Compound	Space group	System	Theory	Remark	Result
tetragonal CaPd2PAs	#107	(100) surface, 4.2 Å slab	HSE06	doubtful: it includes the strain energy of another functional's geometry	surface energy 0.84 J/m2
monoclinic Sc6AsS5	#12	(010) surface, 5.5 Å slab	r²SCAN	-	density of states within about 0.2 eV of the Fermi level 0.466 states/eV per atom
monoclinic MgFe2O4 (magnesium ferrite)	#10	Sn_Fe defect, 1 out of 8	r²SCAN	-	computed widest gap near the Fermi level 1.390 eV; computed gap between filled and empty levels 0.108 eV
cubic CuBC4N4 (copper(I) tetracyanoborate)	#215	Br_N defect, 1 out of 16	PBEsol	-	substitution energy 3.36 eV
trigonal barium disilicide	#164	neutral K_i defect, 54-atom supercell, Si-rich conditions	AM05	doubtful: it includes the strain energy of another functional's geometry	formation energy 2.79 eV
monoclinic MgZn5O6	#12	neutral Mg_Zn defect (site 1 of 3), 36-atom host supercell	HSEsol	-	computed widest gap near the Fermi level 3.173 eV; computed gap between filled and empty levels 3.173 eV
Ca3Cu2	P4/mbm	Sc substituting for Ca (6-fold site), 1 in 18	HSE06	-	density of states within about 0.4 eV of the Fermi level 0.583 states/eV per atom
La2Sc	-	thin (110)-oriented layer, approximately 10 Å thick, with Y on the outermost La sites	r²SCAN	-	work function 2.82 eV
rhombohedral MgCd4S3Se2	#160	(11-20) surface, 8.3 Å slab	MS0	doubtful: it includes the strain energy of another functional's geometry	surface energy 0.38 J/m2
WMnPd14	P4/mmm	neutral W-on-Pd antisite (site 4 of 5), 32-atom cell, from the pure elements	r2SCAN+rVV10	-	formation energy 0.36 eV
Y2CrMoCSi2	Cm	-	r²SCAN	-	lattice constant a 10.80 Å; lattice constant b 3.769 Å; lattice constant c 7.061 Å
Co2AsO4Cl	P21/m	Mo substituting for As, 1 in 4	r²SCAN	-	substitution energy -1.91 eV
antifluorite magnesium silicide	-	neutral Mg_Si defect, 48-atom supercell, Si-rich conditions	WC	doubtful: it includes the strain energy of another functional's geometry	formation energy 3.25 eV
tetragonal NbPd14Au	#123	neutral V_Pd defect (site 1 of 5), 32-atom host supercell	r²SCAN	-	density of states within about 0.4 eV of the Fermi level 1.036 states/eV per atom
hexagonal FeIrGa	#189	(10-10) surface, 16.4 Å slab	LDA	doubtful: it includes the strain energy of another functional's geometry	surface energy 2.44 J/m2
orthorhombic Cd6ZnS7	#22	Hg_Cd defect (site 1 of 3), 1 out of 12	WC	doubtful: it includes the strain energy of another functional's geometry	substitution energy 0.92 eV